DFT results

We ran SCAN on ordered In₀.₅Ga₀.₂₅Al₀.₂₅N (space group P3m1) (pressurized to 9 GPa) and found that its calculated band gap Eg is 1.0 eV. When La2MnFeO6 (space group R-3) (+2% uniaxial strain along [0001]) is calculated with GGA-PBEsol (remark: not the ground state), the calculated band gap Eg is 0.0 eV.